Calculated properties

a-InGaZnO4 at a low density of 5.53 g/cm³, In atom (bonded to 6 O at 2.11 to 2.31 Å), undefected host, quenched structure no. 3; DFT (r2SCAN) (remark: such values missed their lab check, which had only other elements; a learned potential made the glass); QCC C_Q for In-115: 131 MHz; quadrupole asymmetry parameter η: 0.21
In2O3 in the amorphous phase, In atom (bonded to 5 O at 2.09 to 2.32 Å), undefected host, quenched structure no. 2; DFT (r2SCAN) (remark: such values missed their lab check, which had only other elements; a learned potential made the glass); QCC C_Q for In-115: 240 MHz; quadrupole asymmetry parameter η: 0.84